First-principles data

(100)-oriented Zr₂N₂O surface (I4/mmm, tetragonal), 6.0 Å slab | HISS | calculated band gap: 3.99 eV
Ta₃Mo₄, (001)-cut slab, thickness ≈ 11 Å, indexed as {100} in the underlying cubic cell, W substituted for the outermost Mo | MS-PBEl | DOS within ~0.2 eV of EF: 1.522 states/eV per atom
Mg2ZrO4 (I41/amd), F substituting for O, 1 in 16 | r2SCAN0 | calculated maximum gap around the Fermi energy: 3.884 eV | calculated electronic gap between occupied and empty levels: 2.793 eV | total spin moment per cell: 1 μB | maximum atom-resolved spin moment: 0.230 μB
Ti₃Cu₄Si₄ (Immm, orthorhombic) | PET-OMAD-S (machine-learned potential) | volume per atom: 13.4 A^3/atom
ZrIrPt₂ (P4/mmm, tetragonal), Hf_{Zr}, 1 out of 8 | SG4 (remark: doubtful: it includes the strain energy of another functional's geometry) | substitution energy E_sub: -0.24 eV
CaRu₂CP (Cmcm, orthorhombic) | r2SCAN meta-GGA | a: 3.811 Å | unit-cell edge length b: 10.90 Å | cell length c: 7.078 Å | density: 6.444 g/cm3 | average nearest-neighbor distance: 2.119 Å | separation of the closest pair of atoms: 1.845 Å
CdIn₂SnAs₂P₂ (Fmm2, orthorhombic) | r2SCAN meta-GGA | effective mass of electrons: 0.04 m_e
TbScGe, (001)-cut slab, ≈8 Å thick, Tb → Y substitution at the outermost Tb sites | DFT (PBEsol) | calculated band gap: 0.00 eV